DFT results

DFT-r2SCAN predicts that orthorhombic VMnC (Pmn2₁) has an energy of formation of -0.27 eV per atom.
r2SCAN+rVV10 gives Cu2MgSiTe4 (Pnma) an energy of formation of -0.27 eV per atom.
r2SCAN+U predicts that orthorhombic potassium manganate(VI) (Pnma) has an energy of formation of -1.69 eV per atom. Experimentally, it has a formation enthalpy of -1180 kJ/mol (orthorhombic).
DFT-r2SCAN gives Cu3Ti-type Cu₃Sn an energy of formation of 0.03 eV per atom. In experiments on Cu3Sn (Pmmn), the formation enthalpy is -32.8 kJ/mol (orthorhombic Cu3Ti type).
r2SCAN+rVV10 gives orthorhombic SrCdGe (Pnma) an energy of formation of -0.58 eV per atom.
r2SCAN+rVV10 gives orthorhombic BaTa₂Se₂S₂ (Pmm2) an energy of formation of -1.47 eV per atom.
DFT-r2SCAN gives monoclinic Hf₃O₄ (P2₁) an energy of formation of -3.21 eV per atom.
r2SCAN+rVV10 predicts that Al2Sn3N4 (P3m1) has an energy of formation of -0.69 eV per atom.
r2SCAN+U gives monoclinic CuNiHfO₄ (Pc) an energy of formation of -2.21 eV per atom.
DFT-r2SCAN gives trigonal MgThN₂ (P3m1) an energy of formation of -1.36 eV per atom.
DFT-r2SCAN predicts that monoclinic SrCuAsF₇ (P2₁/m) has an energy of formation of -2.70 eV per atom.
DFT-r2SCAN gives monoclinic VWNi₂ (P2₁/m) an energy of formation of -0.12 eV per atom.
DFT-r2SCAN gives tetragonal Cr₇Ge (P4/mmm) an energy of formation of 0.23 eV per atom.
r2SCAN0 gives BeF2 (C2/c) an energy of formation of -3.60 eV per atom. When BeF2 (phase not stated) is measured, the formation enthalpy is -1026.8 kJ/mol (298 K).
DFT-r2SCAN gives Sr2ZnSiS5 (Pbca) an energy of formation of -1.60 eV per atom.
HSEsol predicts that AgInS2 (R-3m) has an energy of formation of -0.49 eV per atom.
r2SCAN+U+rVV10 predicts that monoclinic BiV₃O₆ (P2₁/c) has an energy of formation of -2.23 eV per atom.
DFT-r2SCAN predicts that orthorhombic Ir₄CuIn₄ (Imm2) has an energy of formation of -0.04 eV per atom.
r2SCAN+U gives tetragonal TiV₂O₆ (P4₂/mnm) an energy of formation of -2.73 eV per atom.
DFT-r2SCAN gives V4BeB4 (I4/mmm) an energy of formation of -0.67 eV per atom.
r2SCAN+rVV10 gives monoclinic RuIrSe₄ (P2₁/c) an energy of formation of -0.42 eV per atom.
DFT-r2SCAN gives trigonal Ta₉Ir₂Cu (P3̄c1) an energy of formation of -0.32 eV per atom.
r2SCAN+U predicts that monoclinic Cu₃FeRh₄O₉ (C2/m) has an energy of formation of -0.97 eV per atom.
r2SCAN+U gives monoclinic Li₇Mn₂₀O₄₀ (Cm) an energy of formation of -1.99 eV per atom.